Computed values

r²SCAN+rVV10 predicts that the reaction BH3(g) + H* → BH2* + H2(g) (exchange with a surface group; the two bonds swap partners) at a surface Si atom that is rebonded to a step on stepped Si(001)-2x1:H surface, SB steps, rebonded edge structure (4.73 nm² cell) (remark: other bonds change too) has a bond distance of the new B-Si bond in the product state of 1.94 angstrom.
r²SCAN+rVV10 predicts that the reaction B2H6 → B2H5* + H* on Si0.5Ge0.5(100)-2×1 surface with one chlorine atom bonded to each end of every dimer (1.22 nm² cell) (remark: one random arrangement of the alloy) has a product-state length of the newly formed B–Si bond of 2.02 angstrom and a product-state length of the newly formed H–Ge bond of 1.56 angstrom.
r²SCAN+rVV10 gives the reaction B2H6(g) → BH3* + BH3(g) (dissociative adsorption) at the two atoms of one dimer (bare Si and bare Si) on otherwise H-terminated Si0.75Ge0.25(001)-(2×1), coherently strained to Si (−1.0% strain) (2.36 nm² cell) (remark: one random arrangement of the alloy) a bond distance of the new B-Si bond in the product state of 2.25 angstrom.
r²SCAN+rVV10 predicts that the reaction BH3(g) → BH2* + H* (dissociative adsorption) at the two atoms of one dimer (bare Si and bare Si) on clean Si(001)-2×1, with one P atom in the nearest like top site that isn't bonded to the site (2.36 nm² cell) has a bond distance of the new B-Si bond in the product state of 1.94 angstrom and a bond distance of the new H-Si bond in the product state of 1.50 angstrom.